Formula, Space group, Case, Functional, Remark, Result, observed
ThNI, P4/nmm, at 300 K, r2SCAN+rVV10, -, median speed (heat carriers along the worst direction) 0.66 km/s; median lifetime (heat carriers along the worst direction) 19 ps, -
Lu6Si4O17, P2/c, -, r2SCAN, -, strongest infrared line 914 cm-1; strongest infrared line's intensity 1792 km/mol; total infrared intensity 20904 km/mol; highest polar longitudinal frequency 1063 cm-1, -
K2B2S7, C2/c, hole carriers, HSE06+SOC, -, Seebeck coefficient at 900 K (doping 1e+18 per cm³) 774 μV/K; Seebeck coefficient at 900 K (doping 1e+19 per cm³) 576 μV/K; Seebeck coefficient at 900 K (doping 1e+20 per cm³) 379 μV/K; Seebeck coefficient at 900 K (doping 1e+21 per cm³) 188 μV/K, -
AlTa3C2 MAX phase, -, -, r2SCAN, -, rms displacement along one axis at 0 K (Ta) 0.025 Å; rms displacement along one axis at 0 K (Al) 0.051 Å; rms displacement along one axis at 0 K (C) 0.048 Å, -
LuRbS2, R-3m, absolute temperature 300 K, r2SCAN+rVV10, -, frequency below which heat is carried (50%) 59 cm-1; frequency below which heat is carried (90%) 106 cm-1, -
Sr6MgRu2O12, C2/m, -, r2SCAN and HSE06, -, strongest infrared line 647 cm-1; strongest infrared line's intensity 3286 km/mol; total infrared intensity 20737 km/mol; highest polar longitudinal frequency 800 cm-1, -
BiSr4AsO, I4mm, -, r2SCAN+SOC, -, undoped carriers of each sign (600 K) 1e+15 per cm³; undoped carriers of each sign (900 K) 6.2e+16 per cm³, -
InNiTeO6, P42nm, absolute temperature 600 K, r2SCAN+U, -, cubic forces at classical thermal displacements percent of harmonic 21; four phonon percent of heat carrying phonons scattering 8; tunnelling percent of conductivity 13, -
junitoite (CaZn2Si2O7·H2O), -, -, r2SCAN, -, energy above hull 2 meV/atom; cohesive energy 5.14 eV/atom; density 3.53 g/cm³, CaZn2Si2O7(H2O) (junitoite): density 3.5 g/cm³
AlFeZnO4, Imma, -, r2SCAN+U, -, rms displacement along one axis at 0 K (Zn) 0.039 Å; rms displacement along one axis at 0 K (Fe) 0.038 Å; rms displacement along one axis at 0 K (Al) 0.043 Å; rms displacement along one axis at 0 K (O) 0.050 Å, -
ZnCu2F8, P21/c, absolute temperature 300 K, r2SCAN, -, lattice thermal conductivity within one 100 nm grain (a) 1.9 W/(m K); lattice thermal conductivity within one 100 nm grain (b) 0.95 W/(m K); lattice thermal conductivity within one 100 nm grain (c) 1.7 W/(m K), -
Cu3Au-type InPt3, -, -, PBEsol+SOC, -, plasma energy 3.9 eV; root mean square Fermi speed 0.35 ×10⁶ m/s; states of both spins at Fermi level 0.73 per eV per atom; electron phonon coupling lambda 0.37; transport electron phonon coupling 0.38; phonon energy below which half of the transport coupling lies 11 meV, -
BaNbP2O8, C2/m, -, r2SCAN, without LO-TO splitting, highest zone-center phonon frequency 1180 cm-1, -
CrEuO4, I41/amd, absolute temperature 600 K, r2SCAN, -, lattice thermal conductivity 3.0 W/(m K); isotopically pure lattice thermal conductivity 3.0 W/(m K); lattice thermal conductivity in 100 nm grains 2.4 W/(m K); lattice thermal diffusivity 1.1 mm²/s; isochoric heat capacity 2.66 MJ/(m³ K); heat capacity weighted anharmonic linewidth percent of frequency 5.9, -
V4CaO6, P21/m, -, HSE06, -, electronic permittivity 18.2; refractive index 4.26; birefringence 4.112; reflectance below the gap 0.384; electronic polarisability 23.4 Å³ per formula unit, -
Li2AlO4B, P21/c, -, r2SCAN, -, energy above hull 13 meV/atom; cohesive energy 5.79 eV/atom; density 2.37 g/cm³, -